formula  symmetry  system  functional  remark  result
HfZrO4 (hafnium zirconate)  Pc  point defect V_Hf, net magnetization 0 μB (q = -2), 1 μB (q = -3), metastable geometry for q = -3  DD-r²SCAN  one charge is never the lowest (negative U)  generalized coordinate change ΔQ, charge states -2/-3 5.52 amu^½ Å; largest atomic displacement between the -2 and -3 charge states 1.05 angstrom
corundum (aluminium oxide)  -  nearest-neighbor Y_Al–V_O pair, total spin moment of 1 μB in the +3 charge state and 0 μB in the +2 charge state  HISS  -  generalized coordinate change ΔQ, charge states +3/+2 1.77 amu^½ Å; largest atomic displacement between the +3 and +2 charge states 0.18 angstrom
InGaZnO4 (indium gallium zinc oxide)  P2/m  nearest-neighbor Sn_In–W_In pair, cations ordered, sites In with 6 O at a mean 2.19 Å and In with 6 O at a mean 2.19 Å, net moment 1 μB at charge +3 and 2 μB at charge +2, taken in its metastable configuration at charge +3  r2SCAN  the pair isn't bound at some charges  generalized coordinate change ΔQ, charge states +3/+2 2.03 amu^½ Å; largest atomic displacement between the +3 and +2 charge states 0.13 angstrom
4H-SiC  P63mc  N on C's site next to O on C's site, on the hexagonal site of C and the hexagonal site of C, net spin 1 μB at charge +2 and 0 μB at charge +1, in a metastable form at charge +1  HISS  the pair isn't bound at some charges  generalized coordinate change ΔQ, charge states +2/+1 2.34 amu^½ Å; largest atomic displacement between the +2 and +1 charge states 0.26 angstrom
beta-trisilicon tetranitride  P6_3/m  nearest-neighbor C_Si–Ge_Si pair, net magnetization 0 μB (q = 0), 1 μB (q = -1), metastable geometry for q = 0  r2SCAN  -  generalized coordinate change ΔQ, charge states 0/-1 3.32 amu^½ Å; largest atomic displacement between the 0 and -1 charge states 0.49 angstrom
oxygen interstitial close to the amorphous La2O3/amorphous SiO2 interface  -  2.0 Å into the amorphous SiO2 from interface 1, bonded to 1 La + 1 O + 1 Si at charge 0, bonded to 2 Si at charge -2  HSE06  one site in one model; includes a wider rearrangement of the stack; not converged with the cell's size; this method missed its lab check; includes rebonding  offset ΔQ of the potential energy minima in the configuration coordinate diagram, 0/-2 27.2 amu^½ Å
alpha-gallium(III) nitride  -  nearest-neighbor O_N–H_i pair, net magnetization 0 μB (q = +2), 1 μB (q = +1), metastable geometry for q = +2  HSE06  one charge is never the lowest (negative U); the pair isn't bound at some charges  generalized coordinate change ΔQ, charge states +2/+1 3.88 amu^½ Å; largest atomic displacement between the +2 and +1 charge states 0.40 angstrom
rutile TiO2  P42/mnm  Cr on Ti's site, net spin 0 μB at charge +2 and 1 μB at charge +1  HSE06  depends on the cell's size  generalized coordinate change ΔQ, charge states +2/+1 3.47 amu^½ Å; largest atomic displacement between the +2 and +1 charge states 0.19 angstrom
m-hafnium dioxide  -  nearest-neighbor Y_Hf–H_i pair, total spin moment of 1 μB in the +1 charge state and 0 μB in the 0 charge state  HISS  -  generalized coordinate change ΔQ, charge states +1/0 3.67 amu^½ Å; largest atomic displacement between the +1 and 0 charge states 0.18 angstrom
wurtzite AlN  P63mc  Au on Al's site, net spin 2 μB at charge +2 and 3 μB at charge +1  HSE06  -  generalized coordinate change ΔQ, charge states +2/+1 3.61 amu^½ Å; largest atomic displacement between the +2 and +1 charge states 0.27 angstrom
α-quartz SiO2  P3221  N on O's site next to interstitial F, net spin 0 μB at charge 0 and 1 μB at charge -1  r2SCAN  -  generalized coordinate change ΔQ, charge states 0/-1 13.11 amu^½ Å; largest atomic displacement between the 0 and -1 charge states 2.65 angstrom
bixbyite indium sesquioxide  -  point defect Se_O, total spin moment of 1 μB in the +5 charge state and 0 μB in the +4 charge state  r2SCAN  it has rearranged away from the named sites; one charge is never the lowest (negative U); an unsure charge correction; one charge would lose its carrier to a band  generalized coordinate change ΔQ, charge states +5/+4 2.74 amu^½ Å; largest atomic displacement between the +5 and +4 charge states 0.17 angstrom
diamond cubic elemental silicon  -  nearest-neighbor Ga_Si–S_Si pair, total spin moment of 0 μB in the +1 charge state and 1 μB in the 0 charge state  DD-r²SCAN  -  generalized coordinate change ΔQ, charge states +1/0 0.94 amu^½ Å; largest atomic displacement between the +1 and 0 charge states 0.07 angstrom
zinc blende gallium(III) arsenide  F-43m  nearest-neighbor Se_As–H_i pair, net magnetization 0 μB (q = +2), 1 μB (q = +1), metastable geometry for q = +1  HSE06  one charge is never the lowest (negative U); the pair isn't bound at some charges  generalized coordinate change ΔQ, charge states +2/+1 3.12 amu^½ Å; largest atomic displacement between the +2 and +1 charge states 0.23 angstrom
argutite (germanium oxide)  -  point defect Mo_Ge, total spin moment of 1 μB in the +1 charge state and 2 μB in the 0 charge state  HSE06  -  generalized coordinate change ΔQ, charge states +1/0 0.85 amu^½ Å; largest atomic displacement between the +1 and 0 charge states 0.05 angstrom
oxygen interstitial close to the amorphous HfO2/amorphous Al2O3 interface  -  layer: amorphous Al2O3, distance from interface 1: 5.5 Å, bonded atoms: 1 Al + 1 O (charge +1), 3 Al (charge -2)  HSE06  one site in one model; a metastable level; this method missed its lab check; includes rebonding  offset ΔQ of the potential energy minima in the configuration coordinate diagram, 0/-1 13.9 amu^½ Å